crystal & system & method & remark & forward activation barrier from the adsorbed reactant [eV] \\
\hline
CH$_3$C(CH$_2$)CH$_2$* decomposition to tmm* and H* over Mo(111) & tmm: trimethylenemethane & rev-vdW-DF2 & this method missed its lab check & 0.34 \\